Simulation summary

We ran HSE06 on r2SCAN geometries on an O atom (bonded to 3 In and 1 Ga at 2.06 to 2.22 Å) in In-Ga-O in the amorphous phase (In:Ga at. ratio 1:1) (pristine, quenched model 4) (remark: such values missed their lab check; a learned potential made the glass) and found that its NQCC C_Q for ¹⁷O is 1.80 MHz.

When an O atom (bonded to 2 Ga and 1 Zn; to 1 In, 2 Ga and 1 Zn without the defect; 3.57 Å from the defect) at an O vacancy (charge 0; the missing O was bonded to 3 In and 1 Zn; nearest metals In at 1.4 Å, In at 2.0 Å, In at 2.7 Å, Zn at 2.7 Å and Ga at 3.1 Å) in melt-quenched amorphous InGaZnO4 (quench rate 3 K/ps) is calculated with r²SCAN (remark: such values missed their lab check; a learned potential made the glass; it may ionize in a larger cell), the NQCC C_Q for ¹⁷O is 4.22 MHz and the electric field gradient asymmetry parameter is 0.38.